Compound	Symmetry	Theory	Remark	Heat of formation [eV atom⁻¹]
NaNbF3	Imma	r2SCAN meta-GGA	doubtful: the cells may be in different spin or electronic states, so their differences needn't come from the stated change	-2.31
Ta3ReS6Se2	Imm2	r2SCAN meta-GGA	doubtful: it includes the strain energy of another functional's geometry	-1.02
ZnB2GeN4	I-42m	RPA@r2SCAN	doubtful: it includes the strain energy of another functional's geometry	-0.44
HfTa2AlC3	R3m	DFT (PBEsol)	-	-0.50
Pt3Cu7	Cm	PET-OMat-S (machine-learned potential)	-	-0.08
Pd4Co4Si3Ge	Pm	PET-OMat-S (machine-learned potential)	-	-0.38
InGaNAs	Pmm2	r2SCAN meta-GGA	-	-0.17
CaZnSeTe	R3m	DFT (PBEsol)	-	-0.84